In1 O1 Sr3 (space group Pm-3m), (001) biaxial strain, ε∥ = +2%, ε⊥ = 0 by DFT-r2SCAN -> resistivity times mean free path, ρλ (along c) 19.49 10⁻¹⁶ Ω m², energy relative to the unstrained cell 5.658 meV/atom, mean in-plane stress, positive in tension 1.559 GPa
Pd2 Si1 (space group P4/nmm) by DFT-r2SCAN -> resistivity times mean free path, ρλ (along c) 36.14 10⁻¹⁶ Ω m², energy relative to the P-62m structure 63.05 meV/atom
Ge2 Ta1 (space group P4/nmm) by DFT-r2SCAN -> resistivity times mean free path, ρλ (along c) 48.10 10⁻¹⁶ Ω m², energy relative to the P6222 structure 65.77 meV/atom
Mo4 Ru1 V1 (space group P4/mmm), using the Nb4VRu cell parameters by DFT-PBEsol -> resistivity times mean free path, ρλ (along c) 19.25 10⁻¹⁶ Ω m²
Sr2RhGa (space group R3m) by DFT-r2SCAN -> resistivity times mean free path, ρλ (along c) 26.43 10⁻¹⁶ Ω m²
Ag1 Sn2 (space group I4/mcm), using the AgIn2 cell parameters by DFT-PBEsol -> resistivity times mean free path, ρλ (along c) 9.863 10⁻¹⁶ Ω m²
Ca1 Ge2 Pt1 Zn1 (space group I-4m2) by DFT-PBEsol -> resistivity times mean free path, ρλ (along c) 13.87 10⁻¹⁶ Ω m²
C2 Nb3 (space group R3m), using the Zr3C2 cell parameters by DFT-PBEsol -> resistivity times mean free path, ρλ (along c) 16.34 10⁻¹⁶ Ω m²
Al1 Au2 Ba1 Ca1 (space group I-4m2), using the BaCaMgAu2 cell parameters by DFT-PBEsol -> resistivity times mean free path, ρλ (along c) 26.54 10⁻¹⁶ Ω m²
As1 La1 Ta1 (space group P4/nmm), using the LaZrAs cell parameters by DFT-PBEsol -> resistivity times mean free path, ρλ (along c) 21.64 10⁻¹⁶ Ω m²
Al3 Pt2 Sc1 (space group P6/mmm), using the YPt2Al3 cell parameters by DFT-PBEsol -> resistivity times mean free path, ρλ (along c) 13.74 10⁻¹⁶ Ω m²
La1 P1 Se1 Y1 (space group R3m) by DFT-r2SCAN (remark: doubtful) -> resistivity times mean free path, ρλ (along c) 23.37 10⁻¹⁶ Ω m²
Zr3C2 (space group R-3m) by DFT-PBEsol -> resistivity times mean free path, ρλ (along c) 43.72 10⁻¹⁶ Ω m²
Ga4 La1 Sc1 (space group P6/mmm) by DFT-r2SCAN -> resistivity times mean free path, ρλ (along c) 14.26 10⁻¹⁶ Ω m²
SrRuIrGa2 (space group I-4m2) by DFT-r2SCAN -> resistivity times mean free path, ρλ (along c) 33.20 10⁻¹⁶ Ω m²
Au1 Mg1 N1 Ni2 (space group P4/mmm) by DFT-r2SCAN -> resistivity times mean free path, ρλ (along c) 10.43 10⁻¹⁶ Ω m²
Ag3 In2 Sr1 (space group P6/mmm) by DFT-r2SCAN -> resistivity times mean free path, ρλ (along c) 11.95 10⁻¹⁶ Ω m²
C1 Ti1 Zr1 (space group R-3m) by DFT-PBEsol -> resistivity times mean free path, ρλ (along c) 26.55 10⁻¹⁶ Ω m²
Pd1 Zn1 Zr2 (space group P4/mmm) by DFT-r2SCAN -> resistivity times mean free path, ρλ (along c) 9.218 10⁻¹⁶ Ω m²
Lu2Rh3Ge (space group R-3m) by DFT-r2SCAN -> resistivity times mean free path, ρλ (along c) 7.330 10⁻¹⁶ Ω m²
C1 Ti1 (space group P6/mmm), using the TiO cell parameters by DFT-PBEsol -> resistivity times mean free path, ρλ (along c) 5.156 10⁻¹⁶ Ω m²
Ca1 Hf1 Ir1 (space group P4/nmm) by DFT-r2SCAN -> resistivity times mean free path, ρλ (along c) 38.82 10⁻¹⁶ Ω m²
W4Ru (space group I4/mmm), on the lattice of W4Ag by DFT-PBEsol -> resistivity times mean free path, ρλ (along c) 6.819 10⁻¹⁶ Ω m²
ScNb2Si (space group P4/mmm), on the lattice of ScNb2Al by DFT-PBEsol -> resistivity times mean free path, ρλ (along c) 14.44 10⁻¹⁶ Ω m²